First-principles data

Within r2SCAN meta-GGA, tungsten (Im-3m, no. 229) (under equibiaxial tensile strain in the (111) plane, relaxed along the normal) (remark: past the first instability in r2SCAN) is found to have an interatomic distance of the W-W neighbours stretched most by the load at 12% biaxial strain of 3.021 Å, an interatomic distance of the W-W neighbours stretched most by the load at 14% biaxial strain of 3.069 Å, an interatomic distance of the W-W neighbours stretched most by the load at 16% biaxial strain of 3.118 Å, an interatomic distance of the W-W neighbours stretched most by the load at 18% biaxial strain of 3.166 Å, an interatomic distance of the W-W neighbours stretched most by the load at 20% biaxial strain of 3.214 Å and an interatomic distance of the W-W neighbours stretched most by the load at 22% biaxial strain of 3.263 Å.